Computed values

formula & case & theory & remark & result \\
\hline
decomposition of the SiO adsorbate to O and Si adatoms on silicon-terminated tetragonal MoSi2(112) & - & r²SCAN+rVV10//rev-vdW-DF2 & the same calculation in rev-vdW-DF2 missed its lab check; the surface itself rearranges & forward activation barrier from the adsorbed reactant 0.98 eV \\
SiH3I(ads) → SiH3(ads) + I(ads) on Si-terminated NiSi2(111) & - & RPBE//rev-vdW-DF2 & the reactant is unbound in this method, so this means little & forward activation barrier from the adsorbed reactant 0.48 eV \\
COOH(ads) → CO2(ads) + H(ads) on Si-terminated Mo3Si(110) & - & optB88-vdW//rev-vdW-DF2 & the same calculation in rev-vdW-DF2 missed its lab check & forward activation barrier from the adsorbed reactant 0.95 eV \\
reaction Al(dmap)I2* → AlI2* + dmap* on Al/Ni-terminated NiAl(110) & dmap: 1-dimethylamino-2-propoxide & r²SCAN+rVV10//rev-vdW-DF2 & the same calculation in rev-vdW-DF2 missed its lab check; a bond is so stretched that an adsorbate may be little more than its pieces; the barrier may be far too high, as the path may not begin at the reactant's lowest pose; DFT didn't follow the whole path & forward activation barrier from the adsorbed reactant 1.19 eV \\
surface reaction CCHCHCHCCHCH2CO_ads → CCHCHCHCCCH2CO_ads + H_ads on single-crystal Rh(211) & - & optB88-vdW//rev-vdW-DF2 & the same calculation in rev-vdW-DF2 missed its lab check & forward activation barrier from the adsorbed reactant 0.62 eV \\
bond cleavage in SiH2Cl2* yielding SiH2Cl* and Cl* on the Ni/Si-terminated (111) facet of NiSi decorated with Si adatoms at 2.6 nm⁻² & simulation cell of 1.16 nm² in the surface plane & optB88-vdW//rev-vdW-DF2 & the same calculation in rev-vdW-DF2 missed its lab check on clean surfaces' barriers & forward activation barrier from the adsorbed reactant 1.01 eV; reverse barrier referenced to the products adsorbed separately 1.69 eV; apparent activation energy relative to the gas-phase reactant 0.52 eV \\
reaction Mo((CH3)3CN)2(C2H4)Cl* → Mo((CH3)3CN)2Cl* + C2H4* on Mo(110) & - & r²SCAN+rVV10//rev-vdW-DF2 & the same calculation in rev-vdW-DF2 missed its lab check & forward activation barrier from the adsorbed reactant 0.23 eV \\
H2O(ads) → OH(ads) + H(ads) on Si-terminated Mo5Si3(110) & - & rev-vdW-DF2 & this method missed its lab check & forward activation barrier from the adsorbed reactant 0.57 eV; apparent activation energy relative to the gas-phase reactant 0.11 eV \\
HCN(ads) → CN(ads) + H(ads) on Si-terminated TaSi2(10-12) & - & rev-vdW-DF2 & this method missed its lab check; the surface itself rearranges & forward activation barrier from the adsorbed reactant 1.09 eV; apparent activation energy relative to the gas-phase reactant -1.00 eV \\
HCO* dissociation to CH* + O* on Si-terminated IrSi(011) (cell axes ordered b < a < c) & - & optB88-vdW//rev-vdW-DF2 & the same calculation in rev-vdW-DF2 missed its lab check & forward activation barrier from the adsorbed reactant 1.15 eV \\
reaction SiH2OC(CH3)(CHC(CH3)(O))* → SiHOC(CH3)(CHC(CH3)(O))* + H* on Sc/Si-terminated ScSi(010) (axes c < a < b) & - & rev-vdW-DF2 & this method missed its lab check; the program warned about an electronic state; the barrier may be too low, as DFT didn't follow the whole path & forward activation barrier from the adsorbed reactant 0.40 eV \\
SiF3CH3* → SiF2CH3* + F* on C49 TiSi2(021) (Si-terminated, a < c < b setting) & - & r²SCAN+rVV10//rev-vdW-DF2 & the same calculation in rev-vdW-DF2 missed its lab check; DFT didn't follow the whole path & forward activation barrier from the adsorbed reactant 0.68 eV; apparent activation energy relative to the gas-phase reactant 0.38 eV \\
reaction W(N(CH3)2)2* → W(CH3NCH2)(N(CH3)2)* + H* on Si-terminated tetragonal WSi2(112) & - & optB88-vdW//rev-vdW-DF2 & the same calculation in rev-vdW-DF2 missed its lab check & forward activation barrier from the adsorbed reactant 0.87 eV \\
surface reaction BI3_ads → BI2_ads + I_ads on single-crystal Cu(111) & - & RPBE//rev-vdW-DF2 & the top lies below the separated reactants or products & forward activation barrier from the adsorbed reactant -0.01 eV; apparent activation energy relative to the gas-phase reactant -0.33 eV \\
Me-amd loss from adsorbed Al(Me-amd)(CH3)2, giving Al(CH3)2* + Me-amd*, on Al/Co-terminated CoAl(110) & Me-amd: N,N'-dimethylacetamidinate & rev-vdW-DF2 & this method missed its lab check; a bond is so stretched that an adsorbate may be little more than its pieces; the barrier may be far too high, as the path may not begin at the reactant's lowest pose & forward activation barrier from the adsorbed reactant 0.47 eV \\
cyclo[C(CH3)N(CH3)SiHN(CH3)]* + * → cyclo[C(CH3)N(CH3)SiN(CH3)]* + H* over Ir(111) & - & rev-vdW-DF2 & this method missed its lab check & forward activation barrier from the adsorbed reactant 1.10 eV \\